r²SCAN run on Si: the Si(001) surface with 1 Cl, 3 Ge and 2 Si added, structure 655261 finished: energy relative to the starting structure = -2.35 eV
r²SCAN run on ZrO2: monoclinic ZrO2 with 3 O removed, in charge state +1, structure c5dd57 finished: energy relative to the starting structure = -0.41 eV
PBEsol run on HfO2: polar orthorhombic HfO2 with 2 Si added, and 2 Hf and 1 O removed, in charge state +2, structure 84f54b finished: energy relative to the starting structure = -0.78 eV